First-principles data

compound & symmetry & functional & mean Ru–neighbor distance (8 nearest neighbors) [Å] \\
\hline
orthorhombic Ir$_2$Pd$_3$RuZn$_6$ & Cmmm, no. 65 & DFT-r2SCAN & 2.590 \\